DFT (PBE) run on ScLiC2 (space group P4/nmm, tetragonal) finished: D(E) averaged from about 0.2 eV below to about 0.2 eV above E_F = 0.219 states/eV per atom
DFT (PBEsol) run on AgZr2 (space group Cmcm) (remark: doubtful: it includes the strain energy of another functional's geometry) finished: energy difference ΔE with respect to the I4/mmm ordered configuration = 108.5 meV atom⁻¹
LAK run on InAl2N3 (space group Cc, monoclinic), (010) biaxial strain, ε = +0.75% (remark: doubtful) finished: hole eff. mass (directional harmonic avg.) = 0.867 m0
r2SCAN meta-GGA run on HfTi3N4Cl4 (space group Cmm2, orthorhombic) finished: m_e* = 0.50 m0
r2SCAN meta-GGA run on ordered MoSe0.5Te1.5, 2D slab, uniaxial strain of +1% in the sheet plane, transverse to the shortest primitive vector (remark: doubtful) finished: valence band maximum below the vacuum level = 4.94 eV
DFT (PBEsol) run on GaAl6Sb7 (space group I-4m2), +1% biaxial strain in the (001) plane finished: mean atomic volume = 29.5 Å^3/atom
PBE+D3(BJ) run on Al4Te2SeS (space group P3m1) finished: enthalpy of formation = -0.48 eV atom⁻¹
SevenNet-0+D3(BJ) (machine-learned potential) run on rhombohedral double perovskite Ba2BiTaO6 (remark: without LO-TO splitting) finished: top zone-centre optical mode = 758 cm-1
GW (G0W0 from PBE) run on rock-salt sodium bromide (space group Fm-3m, cubic) finished: calculated bandgap energy = 6.75 eV; vs experimental value: band gap = 7.7 eV (single crystal)
PET-OMat-S (machine-learned potential) run on CrPd3Co2O6 (space group C2/m, monoclinic), (001) biaxial strain, ε = -0.75% finished: energy relative to the unstrained structure = 1.130 meV atom⁻¹, mean in-plane stress (negative in compression) = -2.259 GPa
DFT-LDA run on ordered Ge1.25Si0.75C (space group Pm, monoclinic) (remark: doubtful: it includes the strain energy of another functional's geometry) finished: enthalpy of formation = 0.48 eV atom⁻¹
DFT (PBEsol) run on TlGa3AlAs5 (space group R3m, rhombohedral) finished: calculated bandgap energy = 0.00 eV